- NbBSe (space group #166), neutral vacancy on the Se sublattice (V_Se), 24-atom supercell, elemental reference states: r2SCAN+D3(BJ) defect formation energy 2.58 eV